Simulation summary

Crystal & System & Theory & Remark & ¹⁷O quadrupole coupling constant (C_Q) [MHz] & Electric field gradient asymmetry parameter \\
\hline
low-density amorphous InGaZnO$_4$ (5.24 g/cm³) & O atom (bonded to 2 In and 1 Zn; 3.21 Å from the defect) at interstitial H (charge -1; as H on metal; nearest metals Ga at 1.6 Å, Zn at 3.1 Å, Zn at 3.2 Å, Ga at 3.2 Å and Zn at 3.3 Å) & r2SCAN & such values missed their lab check; a learned potential made the glass; usually not the lowest form at this charge & 5.07 & 0.47 \\